DFT results

According to r²SCAN+U, MnRuF5 in #2 has a calculated density of 4.38 g/cm³.